Simulation summary

Calculations on Ag2TeI6 in No. 148 with HSE06+D3 (remark: doubtful) yield a hole effective mass (harmonic mean over directions) of 0.775 mₑ.
Calculations on tetragonal scheelite bismuth vanadate with TASK yield a hole effective mass (harmonic mean over directions) of 1.209 mₑ.